According to PET-OMAD-S (machine-learned potential), Pt₂Cu₃Al₂ (R3m) has a ΔE_f of -0.23 eV atom⁻¹.
According to TM, Mg₂ScPd₂ (P3̄m1) (remark: doubtful: it includes the strain energy of another functional's geometry) has a ΔE_f of -0.49 eV atom⁻¹.
At the rev-vdW-DF2 level, YSeF (P63/mmc) (remark: doubtful: it includes the strain energy of another functional's geometry) shows a ΔE_f of -2.95 eV atom⁻¹.
According to SOGGA, SrPd₂Ga (P6₃/mmc) (remark: doubtful: it includes the strain energy of another functional's geometry) has a ΔE_f of -0.65 eV atom⁻¹.
At the hybrid DFT (HSE06) level, Ta4TiNb4 (Fmmm) shows a ΔE_f of 0.03 eV atom⁻¹.
According to r2SCAN+SOC, Nb₃Al₂ (P4/mbm) (remark: doubtful: it includes the strain energy of another functional's geometry) has a ΔE_f of -0.34 eV atom⁻¹.
According to DFT (PBEsol), Ga₃Al₂As₃PSb (C2) has a ΔE_f of -0.30 eV atom⁻¹.
At the SevenNet-0 (machine-learned potential) level, Au3Cu3Ga (P63/m) shows a ΔE_f of -0.08 eV atom⁻¹.
At the GAM level, TiCo₂Se₃ (P2₁/m) (remark: doubtful: it includes the strain energy of another functional's geometry) shows a ΔE_f of -0.27 eV atom⁻¹.
At the optB88-vdW level, MoRh3Zn2 (P4/mmm) (remark: doubtful: it includes the strain energy of another functional's geometry) shows a ΔE_f of -0.35 eV atom⁻¹.
At the DFT (PBEsol) level, TiRuAgAl (I4̄m2) shows a ΔE_f of -0.29 eV atom⁻¹.
According to MS1, TiW2NbO8 (Cmmm) (remark: doubtful: it includes the strain energy of another functional's geometry) has a ΔE_f of -2.34 eV atom⁻¹.
At the vdW-DF2 level, MoWVSe₆ (Cm) (remark: doubtful: it includes the strain energy of another functional's geometry) shows a ΔE_f of -0.44 eV atom⁻¹.
According to PET-MAD-S 1.6 (machine-learned potential), RaAg₂SnSe₄ (I222) has a ΔE_f of -0.85 eV atom⁻¹.
According to SevenNet-0 (machine-learned potential), Ti₃MoPt (Cmcm) has a ΔE_f of -0.64 eV atom⁻¹.
At the DFT (PBEsol) level, Ge₅Si (C2/m) shows a ΔE_f of 0.01 eV atom⁻¹.
According to WC, Ba₂H₂Br₃Cl (Pm) (remark: doubtful: it includes the strain energy of another functional's geometry) has a ΔE_f of -1.81 eV atom⁻¹.
According to BEEF-vdW, MnCu3In4 (I4/mmm) has a ΔE_f of 0.13 eV atom⁻¹.
According to HSE06+D3(BJ), Sn2Se3 (R-3m) (remark: doubtful: it includes the strain energy of another functional's geometry) has a ΔE_f of -0.42 eV atom⁻¹.
According to DFT (r2SCAN), TiNbCAs (P-3m1) has a ΔE_f of -0.94 eV atom⁻¹.
At the DFT (PBEsol) level, Cs2CuMnI2Cl4 (Fmmm) shows a ΔE_f of -1.22 eV atom⁻¹.
According to r2SCAN+rVV10, Ga₄Al₃P₃As₄ (R3m) has a ΔE_f of -0.54 eV atom⁻¹.
At the AM05 level, A15 Ti₃Ir (remark: doubtful: it includes the strain energy of another functional's geometry) shows a ΔE_f of -0.57 eV atom⁻¹.
At the rVV10 level, TiRhCoSn (F4̄3m) (remark: not the ground state; doubtful: it includes the strain energy of another functional's geometry) shows a ΔE_f of -0.42 eV atom⁻¹.